PbS2 in Fd-3m by Boltzmann equation in r2SCAN -> ratio of the best direction's lattice thermal conductivity to the worst's at 300 K by the Boltzmann equation in r2SCAN 1.00, lattice thermal conductivity in its worst direction at 300 K by the Boltzmann equation in r2SCAN 2.93 W/(m K), mean width of the phonons, as a share of their frequency, in r2SCAN at 300 K 4.0 %, mean lattice thermal conductivity at 300 K by the Boltzmann equation in r2SCAN 2.93 W/(m K)
monoclinic CdMg₂Se₃ in Cc by Boltzmann equation in r2SCAN+rVV10 -> ratio of the best direction's lattice thermal conductivity to the worst's at 300 K by the Boltzmann equation in r2SCAN 1.16, lattice thermal conductivity in r2SCAN with dispersion forces at 300 K in the worst direction 4.89 W/(m K), mean width of the phonons, as a share of their frequency, at 300 K by the Boltzmann equation in r2SCAN 0.99 %, mean lattice thermal conductivity at 300 K by the Boltzmann equation in r2SCAN 5.29 W/(m K)